Computed values

cobalt (Co) [P6₃/mmc], unsupported nanowire of diameter 1.05 nm with its axis along [0001], made, 33 atoms per repeat | RPBE on rescaled PBEsol geometries (remark: a lower magnetic state may have been missed) | largest atomic magnetic moment: 2.07 μB | lowest atomic magnetic moment (negative if opposed to the largest): 1.65 μB | net sum of the atomic magnetic moments (per 33-atom cell): 58.99 μB
Rh [Fm-3m], free-standing 1.75 nm thick (110) film, 13 atomic layers | RPBE on rescaled r2SCAN geometries (remark: functionals differ widely on its moments) | largest atomic magnetic moment: 0.00 μB